B19 WIr (-1.5% biaxial strain in the (010) plane) was studied in vdW-DF2, where its lowest q = 0 optical phonon frequency ν_opt (minus sign if imaginary) equals 86.71 cm^-1.
Sr₂Ga₂Si₂PN₅ in P1, triclinic (on the lattice of Sr2Al2Si2PN5) was studied in HSE06 hybrid DFT, where its calculated band-gap energy equals 3.7 eV.